Calculations on RbPtTeO6 (space group P312) with DFT-HSE06 yield a max. abs. magnetic moment per Pt atom (within atomic spheres) of 0.33 μ_B and a max. abs. magnetic moment per O atom (within atomic spheres) of 0.21 μ_B.
Calculations on CsKPo (space group Pnma) with r²SCAN+rVV10 yield a principal EFG component Vzz at the Cs site of 3.32 ×10²¹ V/m², a cesium electric field gradient (EFG) asymmetry parameter of 0.18, an unsigned quadrupole coupling constant (QCC) of Cs of 0.275 MHz, a max. NQR freq. (Cs) of 0.059 MHz, a principal EFG component Vzz at the K site of 0.50 ×10²¹ V/m² and a potassium electric field gradient (EFG) asymmetry parameter of 0.45.